| compound | system | functional | remark | result |
|---|---|---|---|---|
| bare, distorted (100) surface of cubic TaN | surface Ta atom (bonded to H and 5 N; 0.7 Å below the adsorbate-free surface's top heavy atom; one of 2 alike) beside intact adsorbed SiH2(NEt2)2, coverage = 0.65/nm2 | r2SCAN on r2SCAN+rVV10 geometries | the thin slab distorts; the surface is metastable, as it has a lower form | Ta Bader charge (ground state) 1.70 e; final-state partial charge on Ta from Bader analysis, including the charge of the core hole 1.19 e; initial-state ΔBE(Ta 4f7/2) range across like atoms (max − min) 0.07 eV |
| (0001)-oriented wurtzite-phase ZnO, surface-hydroxylated to 5.6 bridging OH groups/nm² | Ta atom (in Cl4Ta; bonded to 4 Cl, and to 2 O of the surface) of reacted TaCl5 (split into Cl4Ta (on O and Zn) and Cl (on Zn)), coverage = 0.92/nm2 | r2SCAN on r2SCAN+rVV10 geometries | the slab has an unscreened polarization field; other products may be lower | Ta Bader charge (ground state) 2.67 e |
| clean Ta(110) | surface Ta atom (bonded to H and 10 Ta, and to C and Si of the adsorbate; 0.1 Å above the adsorbate-free surface's top heavy atom) beside reacted SiMe2(NMe2)2 (split into C4H12NSi (on Ta), C2H5N (on Ta) and H (on Ta)), coverage = 0.81/nm2 | r2SCAN on r2SCAN+rVV10 geometries | other products may be lower | Ta Bader charge (ground state) 0.12 e; final-state partial charge on Ta from Bader analysis, including the charge of the core hole -0.60 e |